DFT results

formula & symmetry & system & expt. & functional & remark & result \\
\hline
Ga8Se7S & P3m1 & - & - & PBE+D3(BJ) & - & volume 24 A^3/atom \\
ordered Ge0.875Si0.125 & P3m1, no. 156 & - & - & PBE & - & a-axis lattice constant 4.036 Å; lattice parameter c 13.24 Å; density 4.770 g cm⁻³; mean nearest-neighbour (NN) spacing 2.461 Å \\
calcium titanium trioxide & P4mm, no. 99 & lattice fixed to that of PbTiO3 & unstrained CaTiO3 (Pnma): electronic permittivity = 6 (from n squared); unstrained CaTiO3 (perovskite, Pnma): refractive index = 2.34 (mean index); unstrained CaTiO3 (perovskite, orthorhombic, Pnma): size of the birefringence = 0.002 (single crystal, at 589 nm) & PBE & - & lowest zone-center optical phonon frequency (negative if imaginary) 105.1 1/cm; average electronic part of the relative permittivity 4.459; isotropically averaged refractive index n(λ → ∞) 2.112; Δn (ne − no) -0.168 \\
CaZn2P2 & P-3m1, no. 164 & -3% [0001] uniaxial strain, lateral dimensions fixed & - & WC & - & calculated E_gap 0.6 eV \\
PbBr2 & - & sheet, +1.2% biaxial strain in its plane & - & HSE06@PBE & - & calculated minimum vertical band gap 4.028 eV \\
Ga2SbCl & R-3m, no. 166 & - & - & PBE & - & calculated E_gap 0.0 eV \\
ordered Hf0.5Zr0.5 & P-6m2, no. 187 & -1% (0001) biaxial strain & - & LDA & without LO-TO splitting & top zone-centre optical mode 149 1/cm \\
ordered GaTe0.5S0.5 & R-3m, no. 166 & - & - & PBEsol & - & volume 21 A^3/atom \\
Li4Cl3Br & C2/m & +2.4% biaxial strain in the (010) plane & - & PBE0@PBE & - & calculated minimum vertical band gap 7.287 eV \\
Y6ZnGaC2 & Fm-3m & - & - & PET-MAD-S 1.6 (machine-learned potential) & - & formation energy per atom -0.5 eV per atom \\
ordered Cd0.5Zn0.5S0.5Se0.5 & Cm, no. 8 & - & - & PBE & - & electron band mass 0.11 m_e \\
Sr3ZrTi2O9 & P-3m1, no. 164 & - & - & rigid-ion Morse (force field) & - & volume 13 A^3/atom \\
Mg5HgSTe2Se3 & Cm, no. 8 & -2.4% (100) biaxial strain & - & PET-MAD-S 1.6 (machine-learned potential) & - & strain energy 6.221 meV atom⁻¹; average in-plane stress (σxx + σyy)/2 (tensile > 0) -1.475 GPa \\
GeSi5N8 & Pm & - & - & PET-OMat-S (machine-learned potential) & - & volume 11 A^3/atom \\
MgCd2Se3 & I-4m2, no. 119 & - & - & PBE+D3 & - & formation energy per atom -0.8 eV per atom \\
TiTa & Cmmm, no. 65 & - & - & PBEsol & - & volume 17 A^3/atom \\